Computed values

HSE06-D3(BJ)//r2SCAN+rVV10 run on hydroxylated α-cristobalite SiO2(101) (single silanols, 4.9 OH/nm²), reaction O-Sn(NMe2)(OH)2* + H2O → O-Sn(OH)3* + HNMe2 (co-reactant's ligand exchange; following O-H* + Sn(NMe2)4 → O-Sn(NMe2)3* + HNMe2 and then O-Sn(NMe2)3* + H2O → O-Sn(NMe2)2(OH)* + HNMe2 and then O-Sn(NMe2)2(OH)* + H2O → O-Sn(NMe2)(OH)2* + HNMe2; the grafted Sn is bonded to one O of the surface), in-plane supercell area of 1.63 nm² finished: slab LUMO energy relative to vacuum after the reaction step (any gaseous product removed) = -2.63 eV